DFT results

At the MACE-MPA-0 (machine-learned potential) level, the (10-10) surface of Cr2Al in P-3m1 (7.0 Å film) shows a surface energy per unit area of 2.77 J m-2.

At the r2SCAN+D3(BJ) level, the (100) face of TaRuRhGe in I-4m2 (thickness t = 4.0 Å) shows a surface energy per unit area of 2.71 J m-2.

According to PBEsol, the (010) face of TaNb2Mo2Si10 in Fmmm (thickness t = 8.0 Å) has a surface energy per unit area of 2.21 J m-2.

At the PBEsol level, the (11-20) face of AlSnS2 in R-3m (thickness t = 6.9 Å) shows a surface energy per unit area of 0.43 J m-2.

According to vdW-DF-cx, the (100) face of SrIr2SnSb in P4/nmm (thickness t = 8.8 Å) (remark: doubtful: it includes the strain energy of another functional's geometry) has a surface energy per unit area of 1.24 J m-2.

At the r2SCAN level, the (0001) face of Fe2Co3 in R-3m (thickness t = 12.1 Å) shows a surface energy per unit area of 2.95 J m-2.

According to PET-OMat-S (machine-learned potential), the (11-20) surface of Ba4Rh2AuZn in P-6m2 (6.8 Å film) has a surface energy per unit area of 0.42 J m-2.

According to BEEF-vdW, the (100) surface of orthorhombic BeSiN2 in Pna21 (5.0 Å film) (remark: doubtful: it includes the strain energy of another functional's geometry) has a surface energy per unit area of 2.10 J m-2.

At the PET-OMAD-S (machine-learned potential) level, the (100) face of Ti3GaC in P4/mbm (thickness t = 8.7 Å) (remark: doubtful) shows a surface energy per unit area of 2.27 J m-2.

At the r2SCAN level, the (010) surface of HfRuSi in Pnma (8.1 Å film) shows a surface energy per unit area of 2.68 J m-2.

According to r2SCAN+SOC, the (10-10) surface of Ti3Mo3Ge2Si in P-62m (18.1 Å film) (remark: doubtful: it includes the strain energy of another functional's geometry) has a surface energy per unit area of 2.17 J m-2.

According to PET-MAD-S 1.6 (machine-learned potential), the (10-10) surface of SrAu2AgZn2 in P-3m1 (7.7 Å film) has a surface energy per unit area of 1.04 J m-2.